| Crystal | Method | Remark | E_f(q=0), references bcc Ta and bcc W [eV] |
|---|---|---|---|
| Ta_W substitutional impurity in unsupported Janus monolayer WSSe with 2H structure | rev-vdW-DF2 | not checked against measurements | -0.50 |